Calculated properties

Within B3LYP-D4/C-PCM with no outer waters, the [Bi(C2H4NO2)(OH)(H2O)3]⁺ cation in water (pentagonal pyramidal, singlet, ligand bound by 1 amine N and 1 carboxyl O; ligand, in any protonation state: glycinate) is found to have a harmonic wavenumber of the highest-frequency mode of 3832 cm^-1.
aqueous [Mn(C2H4NO2)(OH)(H2O)3] (distorted octahedral, sextet, ligand bound by 1 amine N and 1 carboxyl O; ligand, in any protonation state: glycinate) was studied in B3LYP-D4/C-PCM with no outer waters, where its harmonic wavenumber of the highest-frequency mode equals 3840 cm^-1.
Within B3LYP-D4/C-PCM with no outer waters, [WCl(OH)5]²⁻ in aqueous solution (octahedral coordination, spin triplet) is found to have a harmonic wavenumber of the highest-frequency mode of 3786 cm^-1.
Within B3LYP-D4/C-PCM with no outer waters, Au(C3H3O4)(H2O)3²⁺ (aq) (square planar, singlet, ligand bound by 1 carboxyl O, protonated at carboxyl O; ligand, in any protonation state: malonate) is found to have a harmonic wavenumber of the highest-frequency mode of 3710 cm^-1.
Within B3LYP-D4/C-PCM with no outer waters, aqueous [WO2(C2H2O3)(OH)]⁻ (distorted square pyramidal, singlet, ligand bound by 1 alcohol O and 1 carboxyl O; ligand, in any protonation state: glycolate) is found to have a harmonic wavenumber of the highest-frequency mode of 3789 cm^-1.
[Ru(C2H3O2)3(H2O)3](aq) (octahedral, doublet, ligand bound by 3 carboxyl O; ligand, in any protonation state: acetate) was studied in B3LYP-D4/C-PCM with no outer waters, where its harmonic wavenumber of the highest-frequency mode equals 3759 cm^-1.
[Zr(C6H4NO2)(OH)3(H2O)](aq) (distorted octahedral, singlet, ligand bound by 1 carboxyl O and 1 ring N; ligand, in any protonation state: picolinate) was studied in B3LYP-D4/C-PCM with no outer waters, where its harmonic wavenumber of the highest-frequency mode equals 3847 cm^-1.
[RhCl3(H2O)3](aq) (octahedral, spin multiplicity 1) was studied in B3LYP-D4/C-PCM with no outer waters, where its harmonic wavenumber of the highest-frequency mode equals 3778 cm^-1.
Within B3LYP-D4/C-PCM with no outer waters, the [Fe(C2HO4)(H2O)4]⁺ cation in water (octahedral, quintet, ligand bound by 2 carboxyl O, protonated at carboxyl O; ligand, in any protonation state: oxalate) is found to have a harmonic wavenumber of the highest-frequency mode of 3833 cm^-1.
[Fe(NO3)(OH)(H2O)4](aq) (octahedral, quintet, ligand bound by 1 O; ligand, in any protonation state: nitrate) was studied in B3LYP-D4/C-PCM with no outer waters, where its harmonic wavenumber of the highest-frequency mode equals 3836 cm^-1.
[Ce(C3H3O4)(H2O)7]3+ in water (tricapped trigonal prismatic, singlet, ligand bound by 2 carboxyl O, protonated at carboxyl O; ligand, in any protonation state: malonate) was studied in B3LYP-D4/C-PCM with no outer waters, where its harmonic wavenumber of the highest-frequency mode equals 3830 cm^-1.
[CrO2(C2O4)(H2O)](aq) (distorted trigonal bipyramidal, singlet, ligand bound by 2 carboxyl O; ligand, in any protonation state: oxalate) was studied in B3LYP-D4/C-PCM with no outer waters, where its harmonic wavenumber of the highest-frequency mode equals 3762 cm^-1.
[WO2(C2H4NO2)(OH)2]⁻(aq) (distorted octahedral, singlet, ligand bound by 1 O on N and 1 carbonyl O, protonated at amide N; ligand, in any protonation state: acetohydroxamate) was studied in B3LYP-D4/C-PCM with no outer waters, where its harmonic wavenumber of the highest-frequency mode equals 3803 cm^-1.
aqueous [Zn(NO3)3(H2O)3]⁻ (octahedral, singlet, ligand bound by 3 O; ligand, in any protonation state: nitrate) was studied in B3LYP-D4/C-PCM with no outer waters, where its harmonic wavenumber of the highest-frequency mode equals 3794 cm^-1.
Within B3LYP-D4/C-PCM with no outer waters, aqueous [VF3(OH)(H2O)2]⁻ (distorted octahedral, triplet) is found to have a harmonic wavenumber of the highest-frequency mode of 3837 cm^-1.